Computed values

intermetallic Sc2Pd3Al (P-3m1) was studied in DFT (r2SCAN), where its bulk modulus B0 equals 134 GPa.
Within DFT (r2SCAN), Ti4CuInC2 (titanium copper indium carbide) (P-6m2) is found to have a main component Vzz of the EFG tensor at Cu of -4.48 ×10²¹ V/m², a η of the EFG at Cu of 0.00, a magnitude of CQ(Cu) of 23.8 MHz, a position of the highest-frequency peak in the copper NQR spectrum of 11.9 MHz, a main component Vzz of the EFG tensor at In of -22.8 ×10²¹ V/m² and a η of the EFG at In of 0.00.
Within r²SCAN+rVV10, Ba3GeCl2 (Immm) is found to have a DOS at EF of 0.16 per eV per atom.
TiVC (titanium vanadium carbide) (Pnma) was studied in DFT (r2SCAN), where its ħω_p equals 3.58 eV, its root-mean-square Fermi velocity equals 3.43 ×10⁵ m/s, its ρ·λ equals 13.5 ×10⁻¹⁶ Ω m², its minimum unscreened plasma frequency equals 2.33 eV, its largest principal value of ωp equals 4.71 eV and its best-axis ρλ equals 7.64 ×10⁻¹⁶ Ω m².
AcMnOTe2 (C2/m) was studied in DFT (r2SCAN), where its Fermi-level DOS including spin-orbit effects equals 0.22 per eV per atom.
Within DFT (r2SCAN), Mn8Ga4CN3 (P-3m1) is found to have a main component Vzz of the EFG tensor at C of 0.44 ×10²¹ V/m² and a η of the EFG at C of 0.52.
Within DFT (r2SCAN), Sr2Ir3CuSb4 (strontium iridium copper antimonide) (P-4m2) is found to have a Re(ε) at 633 nm of -4.1 and an Im(ε) at 633 nm of 9.3.
Within DFT (r2SCAN), LiSrAsS3 (P21/c) is found to have an average Bader volume of Li of 4.0 Å3, an average Bader volume of Sr of 19.2 Å3, an average Bader volume of As of 21.3 Å3 and an average Bader volume of S of 32.5 Å3.